{"formula": "CdMnSe2", "sg": "C2/m", "case": "point defect Mn_{Cd}^0, 32-atom simulation cell, with respect to the elemental phases", "xc": "DFT (PBEsol)", "energy of formation [eV]": 0.35}